Calculated properties

Within ωB97X-D3(BJ), the transition state for the gas-phase ligand-exchange reaction CrO₂Cl₂ + SiH₂Cl₂ → CrH(O)₂Cl + SiHCl₃ (singlet path) is found to have a forming Si–Cl bond length of 2.33 Å and a Si–Cl Mayer bond order (forming bond) of 0.62. Within r²SCAN with HSE06 band edges, Si on O's site in α-Al2O3 [R-3c] (in the growth that favours it most, with chemical potentials relative to the elements of 0 eV for Si and -5.51 eV for O) (remark: an unsure finite-size correction; not checked against measurements) is found to have a formation energy in the +6 charge state with the Fermi level at the valence band maximum of -13.06 eV. One Kr atom in a-Ga₂O₃ (at one cell's bottleneck, in a ring of 5 Ga and 5 O atoms, centred 1.58 Å from the nearest atom of the undisturbed glass, closest contact Kr to Ga 2.58 Å) was studied in r²SCAN on r²SCAN+rVV10 geometries (remark: not checked against measurements; a learned potential made the glass; bonds of the glass change; a lower path may be missing), where its permeation barrier (highest point on the lowest-barrier path through the glass, relative to the free gas) equals 4.93 eV and its ETS − E_min for diffusion (TS: highest point of the easiest path through the glass, min: lowest-energy site) equals 2.94 eV. gaseous Ni(OAc) (name: (acetato)nickel) was studied in G0W0@ωB97X-D3(BJ)//ωB97X-D3(BJ) (remark: not checked against measurements), where its vertical ionization energy from occupied level 1 (counted from the HOMO, degenerate levels as one) equals 7.8 eV, its vertical ionization energy from occupied level 2 (counted from the HOMO, degenerate levels as one) equals 8.4 eV, its vertical ionization energy from occupied level 3 (counted from the HOMO, degenerate levels as one) equals 9.1 eV, its vertical ionization energy from occupied level 4 (counted from the HOMO, degenerate levels as one) equals 9.1 eV, its vertical ionization energy from occupied level 5 (counted from the HOMO, degenerate levels as one) equals 9.3 eV and its vertical ionization energy from occupied level 6 (counted from the HOMO, degenerate levels as one) equals 9.9 eV. Within DD-PBE0 on r²SCAN geometries, a single interstitial Rh atom in a-LaAlO₃ (mean over cells' lowest sites) (remark: not checked against measurements; a learned potential made the glass) is found to have a (2+/3+) triple donor level above the valence band of 2.06 eV, a (1+/2+) double donor level above the valence band of 2.84 eV and a (1-/1+) transition level above the valence band of 4.12 eV. Within transition-state theory with Eckart tunneling on ωB97M-V//ωB97X-D3(BJ), the gas-phase formation of MoHBr₃ and SiBr(CH₃)₃ from MoBr₄ and SiH(CH₃)₃ via ligand exchange (remark: not checked against measurements) is found to have a base-10 logarithm of the high-pressure-limit probability of reaction per collision at 100 °C of -14.5, a base-10 logarithm of the high-pressure-limit probability of reaction per collision at 200 °C of -12.6, a base-10 logarithm of the high-pressure-limit probability of reaction per collision at 300 °C of -11.3 and a base-10 logarithm of the high-pressure-limit probability of reaction per collision at 400 °C of -10.3. An O atom (bonded to 1 In and 2 Ga; 3.33 Å from the defect) at an O vacancy (charge 0; the missing O was bonded to 2 In and 1 Ga; nearest metals Ga at 1.6 Å, In at 2.0 Å, In at 2.3 Å, In at 3.6 Å and In at 3.7 Å) in amorphous oxide of In and Ga in the atomic ratio 1:1 was studied in r2SCAN (remark: such values missed their lab check; a learned potential made the glass), where its C_Q(¹⁷O) equals 6.01 MHz and its η (EFG) equals 0.29. A Zn atom (bonded to 5 O; 3.83 Å from the defect) at an O vacancy holding two H (charge 0; as two H on metals; the missing O was bonded to 2 In, 1 Ga and 1 Zn; nearest metals Zn at 1.7 Å, Ga at 2.0 Å, In at 2.8 Å, In at 2.8 Å and In at 3.2 Å) in amorphous 3:2:1 indium-gallium-zinc oxide was studied in HSE06 on r²SCAN geometries (remark: such values missed their lab check; a learned potential made the glass; includes a lasting rearrangement of the glass), where its QCC C_Q for Zn-67 equals -23.7 MHz. a single Sn atom adsorbed on Zr(0001) was studied in transition-state theory on r²SCAN+rVV10 with PBEsol's prefactor (remark: this method missed its lab check on barriers; the slab's magnetism may be an artefact; only a scale, as the barrier is under 3 kT), where its rate constant k_hop(250 °C) per path, easiest direction equals 9e+10 s⁻¹ and its rate constant k_hop(400 °C) per path, easiest direction equals 1.7e+11 s⁻¹. Li on Al's site next to O on N's site in wurtzite AlN [P63mc] (charge +1, spin 1, about Cs symmetry, nucleus: Al with 4 N at 1.87 to 1.89 Å, 1.89 Å from the atom with the most spin, mean of 2 alike, the lower in isotropic coupling's size of 2 such) was studied in DD-PBE0 on HSE06 geometries (remark: the isotropic part lacks core polarization), where its ²⁷Al Fermi contact coupling A_iso equals -12.8 MHz and its axial part b of the aluminum-27 hyperfine interaction (A∥ = A_iso + 2b) equals 0.67 MHz. VOCl₃ + SiF₂ → VO(SiClF₂)Cl₂ (insertion, gas phase) was studied in PBE0-D3(BJ)//ωB97X-D3(BJ) (remark: the same calculation in ωB97M-V missed its lab check on transition metals' reaction enthalpies; a species has a lower, rearranged form), where its ΔrH(298 K) equals -126.3 kJ mol⁻¹. Within RPBE//rev-vdW-DF2, NbBr₅* → NbBr₄* + Br* on the Si-terminated NbSi₂(101̄2) surface with 6.5 CH₃/nm² preadsorbed (1.53 nm² cell) (remark: the barrier may be far too high, as the path may not begin at the reactant's lowest pose; the surface itself rearranges; the layer rearranges into a higher form than its reference, and a lower one may exist; may include a further rebuilding of the surface; any barrier to entering the layer is left out; only an estimate, as no saddle converged) is found to have an energy of the activated complex relative to the reactant in the gas phase of 3.02 eV. Within ωB97X-D3(BJ), the TaBr₅·HN(CH₃)₂ adduct preceding gas-phase protolysis to Ta(N(CH₃)₂)Br₄ and HBr (singlet) is found to have a scissile Ta–Br bond distance of 2.49 Å, a Ta-Br Mayer bond order (bond broken by the reaction) of 1.09, a scissile H–N bond distance of 1.02 Å, a H-N Mayer bond order (bond broken by the reaction) of 0.94, a d(Ta–N) for the bond formed by the reaction of 2.37 Å and a Ta-N MBO (bond formed on reaction) of 0.41. polar orthorhombic (Pca21) HfO2 with Ti on 6.25% of the cation sites ((001) film at 0% biaxial strain, one quasi-random Hf30Ti2O64 cell, uniform polarization reversal through the tetragonal structure) was studied in r2SCAN (remark: not checked against measurements), where its ΔEsw (switching barrier) equals 68.4 meV per formula unit, its energy of the polarization-reversed state with respect to the starting state, for a fixed dopant arrangement equals 2.1 meV per formula unit and its spontaneous polarization Ps (half the switched charge along c) equals 51.4 μC/cm². Within PBEsol, the band of the Si-O stretch of OH bonded to Si (mixed with the motion of the slab's own bonds; 3 modes per cell) at the reacting site after the step O-H* + SiMe3(NMe2) → O-SiMe3* + HNMe2 on OH-terminated α-cristobalite SiO₂(101) with 4.9 single Si-OH groups per nm² (1.6 nm² cell) (remark: not checked against measurements; the product may have lower forms) is found to have a per-cell infrared absorption intensity for light polarized normal to the surface of 37 km/mol. N interstitial at the 30° Shockley partial dislocation in C [Fd3̄m] (Burgers vector 1/6⟨112⟩, line along ⟨110⟩, glide plane (111), core structure: glide set, with its core atoms paired along the line, one defect per 10.1 Å of line) was studied in r2SCAN, where its N nearest-neighbour distance at the dislocation core (q = 0) equals 1.28 Å, its q_Löwdin(N) at the dislocation core, defect charge q = 0 equals -0.17 e, its Hirshfeld moment on the N atom at the dislocation core (q = 0) equals 0.10 μB, its lowest-energy site to core center distance (q = 0) equals 1.3 Å and its excess Voronoi volume, in the undecorated dislocation core, of the lowest-energy site for defect charge 0 equals 4.0 %. Within DD-RSH-CAM, interstitial K in HfSiO4 [I41/amd] (remark: this charge state isn't settled) is found to have a shortest K–O separation, defect charge -3 of 2.17 Å. SiFCH₃ on the Co/Si-terminated (110) surface of CoSi₂ was studied in rev-vdW-DF2 (remark: this method missed its lab check), where its formation energy referenced to gas-phase CH₄, SiH₄, HF and H₂ equals -1.69 eV. Within RPBE//rev-vdW-DF2, H₂* dissociation to 2 H* on PF₃/Mo(110) at a coverage of 3.6 PF₃/nm² (1.12 nm² cell) (remark: any barrier to entering the layer is left out) is found to have an energy of the activated complex relative to the reactant in the gas phase of -0.07 eV. Within r2SCAN, Cr at an interstitial site in body-centered tetragonal NbO₂ [I4₁/a] (remark: this charge state isn't settled) is found to have a shortest Cr–O separation, defect charge +6 of 1.96 Å, a shortest Cr–O separation, defect charge +5 of 1.96 Å and a shortest Cr–O separation, defect charge +1 of 2.00 Å. Within PBEsol on HSE06 geometries, a substitutional Ca impurity at the Ga site adjacent to a substitutional Mn impurity at the Ga site in wurtzite GaN [P6₃mc] (charge +1, spin 1, about Cs symmetry, nucleus: Ga with 4 N at 1.88 to 2.08 Å, 3.31 Å from the atom with the most spin, mean of 2 alike) (remark: the isotropic part lacks core polarization) is found to have an A_iso(⁶⁹Ga) of 24.0 MHz and a b(⁶⁹Ga) (axial hf term, A∥ = a + 2b) of 1.73 MHz. Within PBEsol, Pd segregant at the Ti-terminated Ir(111)/TiN(111) coincidence interface (one solute atom per 1.02 nm², matched at 16:13 surface cells, rotated by 13.9°, TiN strained by 0.8% and 0.8%) (remark: not checked against measurements; an idealized interface, with no sites tried inside the TiN) is found to have an energy change on moving the solute from a substitutional site in bulk Ir to the most stable segregation site of -0.29 eV. Within r²SCAN ΔSCF, an In atom (neighbours O at 2.05, 2.12, 2.15 and 2.22 Å; H at 1.89 Å; nearest metal In at 3.13 Å; 1.89 Å from the defect) at an O vacancy holding one H (charge +1; as H on metal; the missing O was bonded to 3 In and 1 Zn; nearest metals In at 2.0 Å, Zn at 2.2 Å, In at 2.2 Å, In at 2.7 Å and Zn at 3.3 Å) in amorphous In-Zn oxide (In:Zn = 2:1) (remark: not checked against measurements; a learned potential made the glass; without the cell's charged background, about 0.2 eV higher per unit of positive charge) is found to have an indium 3d core-level binding energy minus its mean value in the film without defects of 0.09 eV. Within PBE0-D3(BJ)//ωB97X-D3(BJ), the gas-phase oxidative-addition pathway from Co(CO)₃ + Cl₂ to CoCl₂(CO)₃ (remark: the same calculation in ωB97M-V missed its lab check on transition metals' reaction enthalpies; the path may end in a higher isomer of the product) is found to have a ΔrH(298 K) of -268.1 kJ mol⁻¹.